First-principles data

transition-state theory on optB88-vdW//r2SCAN+rVV10 predicts that (cyclopentadienyl)indium adsorbed on amorphous SiO2 with 4.1 OH per nm² (1.45 nm² cell) (remark: not checked against measurements; one patch of a glass that a learned potential made; the reference surface relaxed to a lower form; the slab has a lower form) has an Arrhenius activation energy of molecular desorption at 250 °C of 0.90 eV, a 150 °C rate constant for desorption as the intact molecule, as log10(k/s⁻¹) of 5.2, a 250 °C rate constant for desorption as the intact molecule, as log10(k/s⁻¹) of 7.3, a 350 °C rate constant for desorption as the intact molecule, as log10(k/s⁻¹) of 8.6 and a 450 °C rate constant for desorption as the intact molecule, as log10(k/s⁻¹) of 9.6.
r²SCAN predicts that an In atom (neighbours O at 2.07, 2.15, 2.21, 2.22, 2.24 and 2.27 Å; nearest metal Ga at 3.04 Å; 3.03 Å from the defect) at interstitial H (charge 0; as H on metal; nearest metals Zn at 1.7 Å, Zn at 1.8 Å, In at 3.0 Å, Zn at 3.1 Å and Ga at 3.5 Å) in amorphous InGaZnO4 of low density (5.24 g/cm³) (remark: a learned potential made the glass; the structure isn't a minimum in HSE06; this method's Ga and In couplings were 30 to 70% too small in two measured radicals; the isotropic part lacks core polarization; this form is never the stable one in HSE06) has a ¹¹⁵In Fermi contact hyperfine coupling of -24.3 MHz, a ¹¹⁵In hyperfine interaction along the principal axis of weakest coupling of -24.1 MHz, a ¹¹⁵In hyperfine coupling tensor principal component (intermediate in magnitude) of -24.2 MHz and a largest-magnitude principal value of the ¹¹⁵In hyperfine tensor of -24.5 MHz.